First-principles data

## (Si2Ga)≡N• dangling bond near the Si<sub>3</sub>N<sub>4</sub>/polar GaN interfaces, interface 1, GaN (0001) (Ga face)/amorphous Si<sub>3</sub>N<sub>4</sub>, d = 1.3 Å into the Si<sub>3</sub>N<sub>4</sub>
DFT-HSE06 results
remark: one site in one model; the carrier is trapped on other atoms nearby; this method missed its lab check; includes rebonding
position of the vertical 0 → -1 level above the top of the valence band of GaN: 2.83 eV
lattice relaxation energy following the vertical 0 → -1 transition: 1.78 eV
ΔQ (0/-1): 4.7 amu^½ Å

## Al vacancy near the interface of Al<sub>0.5</sub>Ga<sub>0.5</sub>N strained in-plane to the GaN(0001) lattice, 6.0 Å from interface 2 into the Al<sub>0.5</sub>Ga<sub>0.5</sub>N facing the N-polar (000-1) face of GaN, bonded to 4 N
DFT-HSE06 results
remark: one site in one model; a metastable level; a broken-symmetry spin state; this method missed its lab check
position of the vertical +1 → 0 level above the top of the valence band of GaN: 0.88 eV
lattice relaxation energy following the vertical +1 → 0 transition: 0.38 eV
position of the vertical 0 → +1 level above the top of the valence band of GaN: 0.14 eV
lattice relaxation energy following the vertical 0 → +1 transition: 0.37 eV
ΔQ (+1/0): 1.4 amu^½ Å